We ran TASK on an interstitial O defect in the near-interface region of an amorphous HfO2/monolayer WS2 stack (0.3 Å into the monolayer WS2 from interface 1, bonded to 3 Hf at charge +1, bonded to 3 Hf at charge -2) (remark: one site in one model; shallow levels aren't counted; includes a wider rearrangement of the stack; the defect moves or rebonds away from this site; its depth differs with its charge) and found that its thermodynamically stable charge state for a Fermi energy at the VBM of single-layer WS2 is 0.00 e and its energetically most favourable defect charge with the Fermi level at the CB edge of a single WS2 layer is -2 e.